Sr₂Ca₂Al₆O₁₃ (space group No. 42) by DFT-PBE (remark: doubtful: it includes the strain energy of another functional's geometry) → formation energy referenced to the I-43m phases of Ca₄Al₆O₁₃ and Sr₄Al₆O₁₃ 4.358 meV/atom
ScYN₂ (space group No. 5) by PET-OMat-S+D3(BJ) (machine-learned potential) → compression modulus 176 GPa